Computed values

[PBE] LiAg2Cd in Fm-3m, neutral Li-on-Cd antisite, 32-atom cell, from the pure elements (remark: doubtful): formation energy = -0.13 eV
[r2SCAN] orthorhombic MgMn3F8 in Immm, neutral oxygen at an interstitial site, 24-atom cell, from the pure elements (remark: doubtful: it includes the strain energy of another functional's geometry): formation energy = 1.15 eV
[MACE-MPA-0 (machine-learned potential)] monoclinic CsGaTe2 in C2/c, neutral lithium at an interstitial site, 32-atom cell, from the pure elements: formation energy = -0.57 eV
[r2SCAN+SOC] orthorhombic Ga2AlP2Sb in Imm2, neutral phosphorus vacancy defect (next to 4 Ga), under -2.25% of biaxial strain in the (001) plane ({001} on the underlying tetragonal axes), 30-atom cell, from the pure elements (remark: doubtful: it includes the strain energy of another functional's geometry): formation energy = 3.47 eV
[vdW-DF2] LaAgSb2 in P4/nmm, neutral La vacancy, 32-atom cell, from the pure elements (remark: doubtful: it includes the strain energy of another functional's geometry): formation energy = 3.85 eV
[WC] MgZnO2 in P4/mmm, neutral O vacancy (next to 4 Mg and 2 Zn), 32-atom cell, from the pure elements (remark: doubtful: it includes the strain energy of another functional's geometry): formation energy = 6.09 eV
[LAK] WSiC2 in P63mc, neutral W-on-Si antisite, 32-atom cell, from the pure elements (remark: doubtful: it includes the strain energy of another functional's geometry): formation energy = 1.42 eV
[rev-vdW-DF2] trigonal GeBi3SbTe7 in P3m1, neutral tellurium vacancy defect (site 3 of 7), 36-atom cell, from the pure elements: formation energy = 1.55 eV
[RPBE] Co9S8 in I4/mmm, neutral Co-on-S antisite (4-fold site), 34-atom cell, Co-rich (remark: doubtful: it includes the strain energy of another functional's geometry): formation energy = 3.24 eV
[MACE-MPA-0 (machine-learned potential)] tetragonal InAlSb2 in P-4m2, neutral aluminum vacancy defect, 32-atom cell, from the pure elements: formation energy = 1.30 eV
[PET-OMat-S+D3(BJ) (machine-learned potential)] triclinic HfCl4 in P-1, neutral chlorine vacancy defect (1-fold site), 30-atom cell, Cl-rich: formation energy = 3.35 eV
[SevenNet-l3i5 (machine-learned potential)] tetragonal TaNbAl6 in P4/mmm, neutral antisite aluminum on the tantalum sublattice, 32-atom cell, from the pure elements: formation energy = 1.77 eV
[PBEsol] rhombohedral ScGaAl2O6 in R3, neutral aluminum vacancy defect (site 1 of 2), 40-atom cell, from the pure elements: formation energy = 11.63 eV
[PBEsol] L12-ordered CoNi3, neutral hydrogen at an interstitial site, 32-atom cell, Ni-rich: formation energy = -0.03 eV
[revPBE+D3(BJ)] monoclinic InGa2As3 in Cm, neutral antisite gallium on the indium sublattice, under +0.8% of biaxial strain in the (10-10) plane ({211} on the underlying cubic axes), 24-atom cell, from the pure elements (remark: doubtful: it includes the strain energy of another functional's geometry): formation energy = -0.39 eV
[PBEsol] orthorhombic HfZrO4 in Pmmn, neutral antisite hafnium on the zirconium sublattice, 48-atom cell, from the pure elements (remark: doubtful): formation energy = -0.30 eV
[PBEsol] NaFeO2 in C2/m, neutral Na vacancy, 32-atom cell, from the pure elements: formation energy = 1.65 eV
[rev-vdW-DF2] orthorhombic TiTaSi4 in Amm2, neutral antisite titanium on the silicon sublattice (site 3 of 4), 30-atom cell, from the pure elements (remark: doubtful: it includes the strain energy of another functional's geometry): formation energy = 0.36 eV
[PBEsol] rhombohedral GaAlSb2 in R3m, neutral antimony vacancy defect (next to 1 Al and 3 Ga), 28-atom cell, from the pure elements (remark: doubtful: it includes the strain energy of another functional's geometry): formation energy = 3.17 eV
[PBE+D3(BJ)] trigonal Ga4Te2SeS in P3m1, neutral gallium vacancy defect (site 1 of 4), 32-atom cell, from the pure elements: formation energy = 1.84 eV
[PET-MAD-S 1.6 (machine-learned potential)] rhombohedral Ta4C3 in R3m, neutral tantalum vacancy defect (site 4 of 4), 28-atom cell, C-rich: formation energy = 4.07 eV
[r2SCAN] Co4NiSi10 in P-1, neutral Ni-on-Co antisite (site 2 of 2), 30-atom cell, from the pure elements (remark: doubtful: it includes the strain energy of another functional's geometry): formation energy = -0.14 eV
[PET-OMat-S+D3(BJ) (machine-learned potential)] rhombohedral Ga3AlP3As in R3m, neutral phosphorus vacancy defect (site 3 of 3), 32-atom cell, from the pure elements: formation energy = 3.29 eV
[MACE-MPA-0 (machine-learned potential)] LiLaIn6 in P4/mmm, neutral In vacancy (next to 8 In and 4 La), 32-atom cell, from the pure elements: formation energy = 0.85 eV
[r2SCAN+D4] Na2SO4-V, neutral sodium vacancy defect, 42-atom cell, from the pure elements: formation energy = 5.26 eV
[r2SCAN] D022 TiAl3, neutral aluminum vacancy defect (site 2 of 2), 36-atom cell, Al-rich: formation energy = 2.78 eV
[PBE] Si in R-3m, neutral Si vacancy, under +1% of biaxial strain in the (111) plane, 32-atom cell, from the pure elements (remark: doubtful: it includes the strain energy of another functional's geometry): formation energy = 3.90 eV; vs measured: Si (Fd-3m): vacancy formation energy 3.6 eV (EPR)
[SevenNet-l3i5 (machine-learned potential)] Al2AsSb in P-4m2, neutral As vacancy, 32-atom cell, from the pure elements: formation energy = 3.10 eV
[r2SCAN] hexagonal ZrTaNb2N4 in P-6m2, neutral hydrogen at an interstitial site, 32-atom cell, from the pure elements: formation energy = 0.58 eV
[PBE] tetragonal LuRu2Si2 in I4/mmm, neutral lutetium vacancy defect, 25-atom cell, from the pure elements: formation energy = 4.53 eV
[PBE] monoclinic YSc2InN4 in P2/m, neutral indium vacancy defect, 32-atom cell, from the pure elements (remark: doubtful: it includes the strain energy of another functional's geometry): formation energy = 4.19 eV
[PET-MAD-S 1.6 (machine-learned potential)] MgAg2 in C2/m, neutral Ag vacancy (site 3 of 3), 36-atom cell, Ag-rich: formation energy = 0.78 eV